tetragonal NbPtZr₂ (space group #123)
functional: r²SCAN
mean net atomic charge of Zr from Bader analysis: 1.18 e
mean net atomic charge of Nb from Bader analysis: -0.58 e
mean net atomic charge of Pt from Bader analysis: -1.78 e

tetragonal AgHf₂In (space group #123)
functional: r²SCAN
mean net atomic charge of Hf from Bader analysis: 0.97 e
mean net atomic charge of Ag from Bader analysis: -1.11 e
mean net atomic charge of In from Bader analysis: -0.83 e

monoclinic BrIOU (space group #7)
functional: r2SCAN+rVV10
mean net atomic charge of U from Bader analysis: 2.34 e
mean net atomic charge of O from Bader analysis: -1.23 e
mean net atomic charge of I from Bader analysis: -0.50 e
mean net atomic charge of Br from Bader analysis: -0.61 e

Mg8Ag6Sn (space group R-3)
functional: r²SCAN
mean net atomic charge of Mg from Bader analysis: 1.47 e
mean net atomic charge of Ag from Bader analysis: -1.92 e
mean net atomic charge of Sn from Bader analysis: -0.21 e

monoclinic Ag₂Ga₄Y₃ (space group #12)
functional: r²SCAN
mean net atomic charge of Y from Bader analysis: 1.64 e
mean net atomic charge of Ag from Bader analysis: -1.04 e
mean net atomic charge of Ga from Bader analysis: -0.71 e

monoclinic B₄O₈Te (space group #15)
functional: r²SCAN
mean net atomic charge of B from Bader analysis: 2.44 e
mean net atomic charge of Te from Bader analysis: 2.49 e
mean net atomic charge of O from Bader analysis: -1.53 e

orthorhombic IrLa₄Ni₃ (space group #25)
functional: r²SCAN
mean net atomic charge of La from Bader analysis: 1.22 e
mean net atomic charge of Ni from Bader analysis: -1.07 e
mean net atomic charge of Ir from Bader analysis: -1.66 e

YCu2Al (space group P63/mmc)
functional: r²SCAN
mean net atomic charge of Y from Bader analysis: 1.67 e
mean net atomic charge of Cu from Bader analysis: -1.33 e
mean net atomic charge of Al from Bader analysis: 0.98 e

monoclinic Cl₈NS₂Sb (space group #14)
functional: r2SCAN+rVV10
mean net atomic charge of Sb from Bader analysis: 2.36 e
mean net atomic charge of N from Bader analysis: -1.55 e
mean net atomic charge of S from Bader analysis: 1.32 e
mean net atomic charge of Cl from Bader analysis: -0.43 e

tetragonal Ba₂FGaO₃ (space group #129)
functional: r²SCAN
mean net atomic charge of Ba from Bader analysis: 1.58 e
mean net atomic charge of Ga from Bader analysis: 1.90 e
mean net atomic charge of O from Bader analysis: -1.39 e
mean net atomic charge of F from Bader analysis: -0.87 e

triclinic Ag₄Cl₇Hg (space group #2)
functional: r2SCAN+rVV10
mean net atomic charge of Ag from Bader analysis: 0.69 e
mean net atomic charge of Hg from Bader analysis: 0.91 e
mean net atomic charge of Cl from Bader analysis: -0.52 e

tetragonal AuPd₃Ti₂ (space group #99)
functional: r²SCAN
mean net atomic charge of Ti from Bader analysis: 1.57 e
mean net atomic charge of Pd from Bader analysis: -0.76 e
mean net atomic charge of Au from Bader analysis: -0.86 e

orthorhombic Au₉Ca₂Zn₃ (space group #21)
functional: r²SCAN
mean net atomic charge of Ca from Bader analysis: 1.48 e
mean net atomic charge of Au from Bader analysis: -0.52 e
mean net atomic charge of Zn from Bader analysis: 0.57 e

monoclinic CsRbSe₅ (space group #8)
functional: r2SCAN+rVV10
mean net atomic charge of Cs from Bader analysis: 0.78 e
mean net atomic charge of Rb from Bader analysis: 0.82 e
mean net atomic charge of Se from Bader analysis: -0.32 e

TlAgNpSe3 (space group Cmcm)
functional: r2SCAN+rVV10
mean net atomic charge of Tl from Bader analysis: 0.61 e
mean net atomic charge of Ag from Bader analysis: 0.18 e
mean net atomic charge of Np from Bader analysis: 1.87 e
mean net atomic charge of Se from Bader analysis: -0.89 e

BaFeZnGa2 (space group P4/mmm)
functional: r²SCAN
mean net atomic charge of Ba from Bader analysis: 1.17 e
mean net atomic charge of Fe from Bader analysis: -0.32 e
mean net atomic charge of Zn from Bader analysis: -0.22 e
mean net atomic charge of Ga from Bader analysis: -0.31 e

tetragonal BiGa₄Sb₂Te (space group #121)
functional: r2SCAN+rVV10
mean net atomic charge of Ga from Bader analysis: 0.36 e
mean net atomic charge of Bi from Bader analysis: -0.22 e
mean net atomic charge of Sb from Bader analysis: -0.34 e
mean net atomic charge of Te from Bader analysis: -0.53 e

orthorhombic GaLa₃Si₃ (space group #44)
functional: r²SCAN
mean net atomic charge of La from Bader analysis: 1.26 e
mean net atomic charge of Ga from Bader analysis: -0.61 e
mean net atomic charge of Si from Bader analysis: -1.06 e

orthorhombic BaRuSi (space group #63)
functional: r2SCAN+rVV10
mean net atomic charge of Ba from Bader analysis: 1.07 e
mean net atomic charge of Ru from Bader analysis: -1.03 e
mean net atomic charge of Si from Bader analysis: -0.04 e

orthorhombic As₂CaPt₅ (space group #71)
functional: r²SCAN
mean net atomic charge of Ca from Bader analysis: 1.49 e
mean net atomic charge of Pt from Bader analysis: -0.39 e
mean net atomic charge of As from Bader analysis: 0.24 e

triclinic C₁₄H₁₄B₂N₂NiO₈S₄ (space group #2)
functional: r2SCAN+rVV10
mean net atomic charge of N from Bader analysis: -1.37 e
mean net atomic charge of H from Bader analysis: 0.33 e
mean net atomic charge of Ni from Bader analysis: 0.60 e
mean net atomic charge of B from Bader analysis: 2.32 e
mean net atomic charge of C from Bader analysis: 0.28 e
mean net atomic charge of O from Bader analysis: -1.32 e

monoclinic AsF₈I (space group #15)
functional: r2SCAN+rVV10
mean net atomic charge of As from Bader analysis: 3.25 e
mean net atomic charge of I from Bader analysis: 1.98 e
mean net atomic charge of F from Bader analysis: -0.65 e

monoclinic C₆H₁₈O₆P₃RuS₆ (space group #15)
functional: r2SCAN+rVV10
mean net atomic charge of Ru from Bader analysis: 0.86 e
mean net atomic charge of H from Bader analysis: 0.06 e
mean net atomic charge of C from Bader analysis: 0.41 e
mean net atomic charge of P from Bader analysis: 2.74 e
mean net atomic charge of O from Bader analysis: -1.36 e
mean net atomic charge of S from Bader analysis: -0.75 e

rhombohedral Ba₄Ir₃O₁₂Sc (space group #166)
functional: r²SCAN
mean net atomic charge of Ba from Bader analysis: 1.62 e
mean net atomic charge of Sc from Bader analysis: 2.08 e
mean net atomic charge of Ir from Bader analysis: 1.73 e
mean net atomic charge of O from Bader analysis: -1.15 e